First-principles data

r2SCAN+rVV10 run on PtPdCu6 (P4/mmm, tetragonal) finished: density of states within about 0.4 eV of the Fermi level = 0.394 states/eV per atom
HSE12s run on MoIr2Co (Amm2), neutral Co vacancy, 32-atom cell finished: density of states within about 0.4 eV of the Fermi level = 0.464 states/eV per atom, spin polarisation near the Fermi level = 4.28 %, net spin moment of the cell = 13.33 μB, largest spin moment on one atom = 2.424 μB
PBEsol run on Lu4Ru7Ge6 (Im-3m), neutral Ru vacancy (4-fold site), 34-atom cell finished: density of states within about 0.4 eV of the Fermi level = 0.752 states/eV per atom
HSE06 run on SrAgSi (I-4m2, tetragonal), neutral antisite silicon on the silver sublattice (Si_Ag), supercell size: 30 atoms finished: density of states within about 0.4 eV of the Fermi level = 0.412 states/eV per atom